Computed values

1. Ba$_{2}$AgO$_{2}$Br (space group R$\bar{3}$m): r²SCAN+rVV10 number of 4d electrons per silver atom in filled states 9.6, Ag 4d-band center vs. VBM (occupied states) -2.81 eV, number of 5p electrons per barium atom in filled states 5.9, Ba 5p-band center vs. VBM (occupied states) -11.03 eV, number of 2p electrons per oxygen atom in filled states 5.3, O 2p-band center vs. VBM (occupied states) -1.46 eV
2. BaPdZn$_{2}$Ga (space group Imm2): r²SCAN small-sphere absorption in water over the 400–700 nm range 28 μm²/μm³, small-sphere absorption in water over the 700–1350 nm range 4.5 μm²/μm³
3. La14MgSn (space group P4/mmm): r²SCAN formation enthalpy -0.14 eV atom⁻¹
4. CoRhP (space group P4/nmm): r²SCAN density of states at the Fermi energy 0.55 per eV per atom
5. La$_{4}$Au$_{3}$Sn (space group Pmm2): r²SCAN Bader volume averaged over La sites 24.6 Å^3, Bader volume averaged over Au sites 33.0 Å^3, Bader volume averaged over Sn sites 35.1 Å^3
6. RbScF$_{4}$ (space group Cmcm): r²SCAN ΔE(VB1–VB2) 0.09 eV
7. C$_{12}$H$_{12}$N$_{2}$O$_{3}$ (space group P$\bar{1}$): r²SCAN+rVV10 stiffness matrix element C$_{11}$ 42.1 GPa, stiffness matrix element C$_{12}$ 11.2 GPa, stiffness matrix element C$_{13}$ 15.5 GPa, stiffness matrix element C$_{22}$ 16.2 GPa, stiffness matrix element C$_{23}$ 7.9 GPa, stiffness matrix element C$_{33}$ 38.2 GPa
8. PdSO4 (space group P42/m): r²SCAN V$_{zz}$ at the S nucleus -1.07 ×10²¹ V/m², η$_{Q}$(S) 0.00, unsigned quadrupole coupling constant (QCC) of S 1.79 MHz, highest S NQR frequency 0.896 MHz, V$_{zz}$ at the O nucleus 13.9 ×10²¹ V/m², η$_{Q}$(O) 0.57